{"formula": "Hf₂ZrTiN₂", "sg": "Amm2, no. 38", "xc": "DFT (LDA)", "density of electronic states g(E) within roughly 0.2 eV on either side of the Fermi level [states/eV per atom]": 0.464}
{"formula": "SnGeSeTe", "sg": "R3m, no. 160", "case": "(11-20) facet, 4.2 Å thin film", "xc": "MACE-MPA-0 (machine-learned potential)", "specific surface energy [J/m2]": 0.16}
{"formula": "ZnTe (zinc telluride)", "sg": "P4₂/mnm, no. 136", "case": "(100) facet, 18.5 Å thin film", "xc": "r²SCAN+SOC", "computed VBM–CBM gap [eV]": 1.81, "lab value": "bulk ZnTe (zinc blende, F-43m): band gap 2.25 eV"}
{"formula": "Sc3PtNi2", "sg": "P4/mmm", "case": "(110) surface, 9.0 Å film", "xc": "DFT (r2SCAN)", "density of electronic states g(E) within roughly 0.2 eV on either side of the Fermi level [states/eV per atom]": 0.534}
{"formula": "MnHfAs₂", "sg": "P-3m1, no. 164", "case": "P_As center (next to 3 Hf and 3 Mn), 1 out of 16", "xc": "optPBE-vdW", "density of electronic states g(E) within roughly 0.4 eV on either side of the Fermi level [states/eV per atom]": 0.448, "spin polarization around the Fermi energy [%]": -16.66, "M_tot per cell [μ_B]": 29.61, "maximum site-projected spin moment [μ_B]": 3.595}
{"formula": "Cs₂Cu₂SSe", "sg": "Amm2, no. 38", "case": "(010) facet, 5.4 Å thin film", "xc": "HSE12s", "computed VBM–CBM gap [eV]": 2.33}
{"formula": "Au₃Ag₆In₂", "case": "thin film exposing the (001) face, ~10 Å thick, indexed on the ordered crystal's axes, outermost Ag replaced by Cu", "xc": "DFT-PBEsol", "remark": "doubtful", "density of electronic states g(E) within roughly 0.2 eV on either side of the Fermi level [states/eV per atom]": 0.310}
{"formula": "MgLaPdSi₂", "sg": "I-4m2, no. 119", "case": "(100) facet, 10.4 Å thin film", "xc": "DFT (LDA)", "computed VBM–CBM gap [eV]": 0.00}
{"formula": "MgYNiCu", "sg": "F-43m, no. 216", "xc": "DFT (r2SCAN)", "average volume per atom [Å3/atom]": 17.4}
{"formula": "Ag₂SiTe₃", "sg": "Cmc2₁, no. 36", "case": "(010) facet, 11.4 Å thin film", "xc": "hybrid DFT (HSE06)", "nearest-neighbor distance averaged over all atoms [Å]": 2.568, "separation of the film's two opposite outermost atomic planes [Å]": 9.651, "shortest interatomic contact [Å]": 2.393}
{"formula": "RbKSb₂S₄", "sg": "C2, no. 5", "case": "Sn_Sb center (site 2 of 2), 1 out of 8", "xc": "DFT (r2SCAN)", "energy of substitution [eV]": 0.26}
{"formula": "AgCu₅Zn₄", "sg": "P4/mmm, no. 123", "xc": "DFT-PBEsol", "computed VBM–CBM gap [eV]": 0.00}
{"formula": "CaCu₂Al", "case": "thin film exposing the (11-20) face, ca. 10 Å thick, outermost aluminum exchanged for tin", "xc": "DFT-PBEsol", "work function [eV]": 4.04}
{"formula": "NbAgIn₂", "sg": "P4/mmm, no. 123", "case": "Cu_Ag center, 1 out of 8", "xc": "r²SCAN+D3(BJ)-ATM", "energy of substitution [eV]": 0.07}
{"formula": "CrAl₁₂", "sg": "Im-3, no. 204", "case": "(001) facet, 11.2 Å thin film", "xc": "DFT-PBEsol", "density of electronic states g(E) within roughly 0.2 eV on either side of the Fermi level [states/eV per atom]": 0.487}
{"formula": "PdS (palladium sulfide)", "sg": "P4₂/mmc, no. 131", "case": "(101) facet, 9.1 Å thin film", "xc": "r²SCAN+rVV10", "electron affinity χ [eV]": 5.22}
{"formula": "Cd2SnGeAs4", "sg": "I-42m", "case": "(100) surface, 14.7 Å film", "xc": "GAM", "remark": "doubtful: it includes the strain energy of another functional's geometry", "specific surface energy [J/m2]": 0.43}
{"formula": "Sr₂Rh₄GeSb₃", "sg": "P-4m2, no. 115", "case": "neutral V_Rh center (site 1 of 3), 30 atoms/cell", "xc": "hybrid DFT (HSE06)", "density of electronic states g(E) within roughly 0.4 eV on either side of the Fermi level [states/eV per atom]": 0.459}
{"formula": "GdPdCd", "sg": "P-62m, no. 189", "xc": "PET-OMat-S (machine-learned potential)", "formation enthalpy [eV per atom]": -0.70}
{"formula": "NiAl₂O₄ (nickel aluminate)", "sg": "I4₁/amd, no. 141", "case": "Rh_Ni center, 1 out of 4", "xc": "PBEsol+DMFT", "long-time d-shell moment in the paramagnet (maximum over sites) [μ_B]": 2.588, "highest instantaneous on-site magnetic moment of the d electrons [μ_B]": 2.653}
{"formula": "Gd2TaNbO8", "sg": "P2", "xc": "BEEF-vdW", "maximum site-projected spin moment [μ_B]": 6.760}
{"formula": "Ir3PtCu4", "sg": "C2/m", "xc": "DFT-PBEsol", "formation enthalpy [eV per atom]": 0.17}
{"formula": "UPS", "sg": "P4/nmm, no. 129", "case": "(100) facet, 3.7 Å thin film", "xc": "MACE-MPA-0 (machine-learned potential)", "specific surface energy [J/m2]": 0.82}
{"formula": "Sc₂Ga₂AlN₅", "sg": "C2/m, no. 12", "case": "C_N center (next to 4 Ga and 2 Sc), 1 out of 15", "xc": "hybrid DFT (HSE06)", "computed max. energy gap near E_F [eV]": 2.407, "computed E_gap (HOMO-LUMO) [eV]": 0.000}
{"formula": "LaAg₂Zn", "sg": "R-3m, no. 166", "case": "(11-20) facet, 11.4 Å thin film", "xc": "DFT (r2SCAN)", "nearest-neighbor distance averaged over all atoms [Å]": 2.822, "separation of the film's two opposite outermost atomic planes [Å]": 9.203, "shortest interatomic contact [Å]": 2.704}
{"formula": "K2NiF4-type dicalcium silicate", "sg": "I4/mmm, no. 139", "case": "H_O center (next to 2 Si), 1 out of 20", "xc": "DFT-PBEsol", "M_tot per cell [μ_B]": 0.973, "maximum site-projected spin moment [μ_B]": 0.095}
{"formula": "Ca₂AgCu₄As₃", "sg": "P-4m2, no. 115", "xc": "DFT-PBEsol", "computed VBM–CBM gap [eV]": 0.00}
{"formula": "BaPdS₂", "sg": "Cmcm, no. 63", "case": "(110) facet, 5.7 Å thin film", "xc": "hybrid DFT (HSE06)", "computed VBM–CBM gap [eV]": 1.76}
{"formula": "Au₇Cu₂", "sg": "P-62m, no. 189", "xc": "PET-OMAD-S (machine-learned potential)", "average volume per atom [Å3/atom]": 15.9}
{"formula": "NbMoSi", "sg": "Pnma, no. 62", "case": "(001) facet, 4.0 Å thin film", "xc": "DFT (r2SCAN)", "density of electronic states g(E) within roughly 0.2 eV on either side of the Fermi level [states/eV per atom]": 0.888}
{"formula": "Cd₅Hg₃S₄Se₄", "sg": "R3m, no. 160", "case": "As_Se center (site 2 of 4), 1 out of 12", "xc": "hybrid DFT (HSE06)", "energy of substitution [eV]": 1.68}
{"formula": "Ba2LaCu5S6", "sg": "C2/m", "case": "Cl substituting for S (3-fold site), 1 in 12", "xc": "hybrid DFT (HSE06)", "remark": "doubtful: it includes the strain energy of another functional's geometry", "energy of substitution [eV]": 0.83}